First-principles data

LiScSTe (Pmm2), -2% biaxial strain in the (001) plane; revTPSS; volume: 21.8 Å³ per atom
CoFeC$_4$ (R$\bar{3}$m); PET-OMat-S (machine-learned potential); volume: 7.8 Å³ per atom